Simulation summary

1. tetragonal intermetallic Cu3Sn in I4/mmm: r²SCAN (remark: doubtful) average band velocity magnitude at EF 10.34 10⁵ m/s
2. hexagonal titanium iridium germanide (TiIrGe) in P-6m2: OFR2 mean density of states in a window of roughly ±0.2 eV centred on EF 0.671 states/eV per atom, average band velocity magnitude at EF 4.217 10⁵ m/s
3. monoclinic Sr2H4SeS3 in Cm: TASK (remark: doubtful) average electron effective mass 0.75 m0
4. NbBTe in R-3m: HSE06+D3(BJ) mean density of states in a window of roughly ±0.2 eV centred on EF 0.182 states/eV per atom, isotropic shear modulus μ (Hill approximation) 98.48 GPa, E_Hill 227.7 GPa, elastic constant C11 326.0 GPa, elastic constant C12 56.83 GPa, elastic constant C13 32.87 GPa